Formula  System  Method  Remark  Result
reaction Ta(CH3O)5(g) + 2 SiH3CH3(g) → TaSi2(s) + 5 CO(g) + 19/2 H2(g) + 2 CH4(g)  -  RPBE//rev-vdW-DF2  this method missed its lab check, putting depositions too far uphill  reaction energy from total electronic energies 8.34 eV; Gibbs reaction energy at 200 °C, all gases at 1 bar each -1.51 eV; Gibbs reaction energy at 300 °C, all gases at 1 bar each -3.18 eV; Gibbs reaction energy at 400 °C, all gases at 1 bar each -4.86 eV
amorphous HfO2 film surface carrying 6.7 fluorine atoms per nm²  reaction Hf* + 4 F* + Si(CH3)3(OCH3)(g) → Hf vacancy + HfF3(OCH3)(g) + SiF(CH3)3(g) at a top Hf atom (originally bonded to 5 F and 1 O), 1.19 nm² surface cell  RPBE//r2SCAN+rVV10  r2SCAN+rVV10 missed its lab check on which materials etch; one patch of a glass that a learned potential made; the surface is metastable, as it has a lower form  overall reaction energy per atom removed 1.32 eV